Computed values

| Crystal | System | Theory | Remark | Result |
|---|---|---|---|---|
| yttrium at the coincidence-lattice interface between the (001) faces of Mo and TiN | one solute atom per 0.79 nm², matched at 8:9 surface cells, rotated by 45°, TiN strained by -0.7% and -0.7% | r2SCAN | not checked against measurements; an idealized interface, with no sites tried inside the TiN; may not be fully relaxed | free-surface segregation energy from a substitutional site in bulk Mo (negative if bound) (solute on the TiN fracture surface) -0.06 eV |
| bare Ti(0001) surface | ordered monolayer of the phosphonic acid C12H27O3P (R-PO(OH)2 → RPO3H* + ½ H2, R = dodecyl) | r2SCAN+rVV10 on rev-vdW-DF2 geometries | this kind of calculation missed its lab check; r2SCAN+rVV10's magnetism here may be an artefact; at one density or more, without spin, though the layer may be magnetic; at one density or more, a packing that reacted further is lower, so the layer may not last | packing density with the lowest energy per molecule (out of 3.37, 3.85 and 4.49) 4.49 molecules/nm² |